Computed values

Formula & Symmetry & Theory & 5p-projected electron count per Sn site in the occupied bands & Sn 5p-band center vs. E$_{F}$ (occupied states) [eV] \\
\hline
Ba2NiSn6 & P-3m1 & r2SCAN & 2.8 & -2.63 \\